We ran r²SCAN, from the optical spectrum on Ni$_{2}$GeSi [P2$_{1}$/m] and found that its plasma frequency ω$_{p}$ of the free electrons is 5.30 eV.